| formula | space group | case | functional | result |
|---|---|---|---|---|
| Ni8CoFe3 | Cmmm | - | DFT (PBEsol) | longest center-to-vertex distance in the Fe coordination polyhedron 2.477 Å |
| C5FeO5 | C2/c | -2% biaxial strain in the (001) plane | HSE06+D3 | longest center-to-vertex distance in the Fe coordination polyhedron 1.797 Å; (001) out-of-plane strain 1.899 % |
| CuCoFe2B4 | Imm2 | uniaxial [100] strain of -1.6% | DFT (PBEsol) | longest center-to-vertex distance in the Fe coordination polyhedron 2.151 Å; average strain perpendicular to the loading direction 0.538 % |
| Pt3Pd2Co4Fe | Pmm2 | pressure: 5 GPa | DFT (PBEsol) | longest center-to-vertex distance in the Fe coordination polyhedron 2.682 Å; dilatation ΔV/V -2.013 % |
| Ti6Fe5Al | Immm | at 12 GPa | r2SCAN meta-GGA | longest center-to-vertex distance in the Fe coordination polyhedron 2.935 Å; dilatation ΔV/V -5.550 % |
| C5FeS5 | C2/c | pressure: 2 GPa | r2SCAN+rVV10 | longest center-to-vertex distance in the Fe coordination polyhedron 1.783 Å; dilatation ΔV/V -14.06 % |
| Ni3Pd2Fe2 | C2/m | under biaxial strain of +0.8% in the (001) plane | DFT (PBEsol) | longest center-to-vertex distance in the Fe coordination polyhedron 2.684 Å; (001) out-of-plane strain -0.832 % |
| Co2Fe5 | C2/m | uniaxial [010] strain of +3% | DFT (PBEsol) | longest center-to-vertex distance in the Fe coordination polyhedron 2.444 Å; average strain perpendicular to the loading direction -1.022 % |
| Fe5Ge2 | Ibam | +2% biaxial strain in the (001) plane | DFT (PBEsol) | longest center-to-vertex distance in the Fe coordination polyhedron 2.913 Å; (001) out-of-plane strain -2.121 % |
| Pd2FeSe2 | Ibam | uniaxial [010] strain of -0.8% | DFT (PBEsol) | longest center-to-vertex distance in the Fe coordination polyhedron 2.801 Å; average strain perpendicular to the loading direction 0.240 % |
| FeY2C | Immm | under biaxial strain of -1% in the (001) plane | DFT (PBEsol) | longest center-to-vertex distance in the Fe coordination polyhedron 1.798 Å; (001) out-of-plane strain 1.150 % |
| C10H10Fe | P21/c | pressure: 4 GPa | r2SCAN+D3(BJ) | longest center-to-vertex distance in the Fe coordination polyhedron 2.028 Å; dilatation ΔV/V -16.38 % |
| Fe3B | Pnma | +1% biaxial strain in the (010) plane | DFT (PBEsol) | longest center-to-vertex distance in the Fe coordination polyhedron 2.113 Å; (010) out-of-plane strain -0.787 % |
| Fe2Pd2Ni5 | C2/m | -1.5% biaxial strain in the (010) plane | DFT (PBEsol) | longest center-to-vertex distance in the Fe coordination polyhedron 2.690 Å; (010) out-of-plane strain 1.940 % |
| Ag2FeSc6 | Amm2 | under biaxial strain of +1.6% in the (010) plane | DFT (PBEsol) | longest center-to-vertex distance in the Fe coordination polyhedron 2.848 Å; (010) out-of-plane strain -2.552 % |
| SnFeAg2S4 | Fmm2 | - | DFT (PBEsol) | longest center-to-vertex distance in the Fe coordination polyhedron 2.249 Å |